At the PBEsol level, a neutral Cd vacancy (4-fold site) in Cd2AsI in R3m (28-atom cell) shows a max. displacement of host atoms of 0.207 Å.
According to PET-OMAD-S (machine-learned potential), AlAs2Ga2InSb2 in Pm has a mean atomic volume of 27.0 Å³ per atom.
At the r²SCAN level, O4RuZr in Cmmm shows a largest local magnetic moment (spin contribution) of 1.149 μ_B.
According to PBEsol, the (010) surface of Pt3TeSSe4 in Cm (5.7 Å film) has an electron work function of 5.37 eV.
At the PET-OMat-S (machine-learned potential) level, GeNiPtSi in P2_1/m shows a mean atomic volume of 14.7 Å³ per atom.
At the SevenNet-l3i5 (machine-learned potential) level, Se substituting for Te in a sheet of WTe2 (1 in 24) shows a substitution energy of -0.95 eV.
According to PBEsol, the (100) Ge2LaNi2 surface in I4/mmm (film thickness 4.2 Å) has a surface energy of 1.39 J/m2.
At the PBEsol level, the (010) As4Ga5Sb surface in Cm (film thickness 4.1 Å) shows an avg. NN distance r_NN of 2.420 Å, a height difference between the highest and lowest nuclei in the film of 3.101 Å and a shortest interatomic distance d_min of 2.394 Å.